DFT results

Cleavage through a sheet of interstitial H in the (100) plane of Mo [Im-3m] (5.03 H per nm² or 1 per 2 primitive cells of the plane, neutral cell, cut between atomic planes 1.58 Å apart) was studied in r2SCAN+rVV10 on r2SCAN geometries (remark: r2SCAN probably overstates the clean faces' magnetism), where its segregation energy per H atom from the bulk to the relaxed fracture surface (negative for an embrittler) equals -1.42 eV and its relative change in relaxed W$_{sep}$ vs. the pure crystal equals -15.3 %.